First-principles data

Crystal  System  Functional  Remark  Result
amorphous InGaZnO4 with 6.9 OH/nm²  reaction O-Zr(NEtMe)3* + H2O → O-Zr(NEtMe)2(OH)* + HNEtMe (co-reactant's ligand exchange; following O-H* + Zr(NEtMe)4 → O-Zr(NEtMe)3* + HNEtMe; the grafted Zr is bonded to one O and one OH of the surface), A = 1.16 nm² per surface cell  r2SCAN+rVV10  one patch of a glass that a learned potential made  Zr-O distance at the transition state (a bond that the reaction forms) 2.28 Å; H-O distance at the transition state (a bond that the reaction forms) 1.75 Å; H-N distance at the transition state (a bond that the reaction forms) 1.47 Å; O-H distance at the transition state (a bond that the reaction breaks, shorter of two) 0.99 Å; O-H distance at the transition state (a bond that the reaction breaks, longer of two) 1.11 Å; Zr-N distance at the transition state (a bond that the reaction breaks) 2.24 Å
α-cristobalite SiO2(101) surface with a single-silanol density of 4.9 nm⁻²  reaction O-Zr(NMe2)3* + H2O → O-Zr(NMe2)2(OH)* + HNMe2 (co-reactant's ligand exchange; following O-H* + Zr(NMe2)4 → O-Zr(NMe2)3* + HNMe2; the grafted Zr is bonded to one O and one OH of the surface), A = 1.63 nm² per surface cell  r2SCAN+rVV10  other bonds change too; the starting surface has a lower form  Zr-O distance at the transition state (a bond that the reaction forms) 2.21 Å; H-O distance at the transition state (a bond that the reaction forms) 1.46 Å; H-N distance at the transition state (a bond that the reaction forms) 1.31 Å; O-H distance at the transition state (a bond that the reaction breaks, shorter of two) 1.04 Å; O-H distance at the transition state (a bond that the reaction breaks, longer of two) 1.19 Å; Zr-N distance at the transition state (a bond that the reaction breaks) 2.19 Å
Cu2O(100) surface bearing 5.6 bridging OH groups per nm², representing the native oxide of copper  reaction Zr(NMe2)4 → Zr(NMe2)3* + NMe2* (with further changes of bonds; Zr(NMe2)4 = tetrakis(dimethylamido)zirconium), A = 1.43 nm² per cell  r2SCAN+rVV10  crowded by its periodic images; the saddle may be that of another motion  Zr-O distance at the transition state (a bond that the reaction forms) 2.24 Å; N-Cu distance at the transition state (a bond that the reaction forms) 1.87 Å; Zr-N distance at the transition state (a bond that the reaction breaks) 3.26 Å; lower bound on the transition state's imaginary frequency 86 cm-1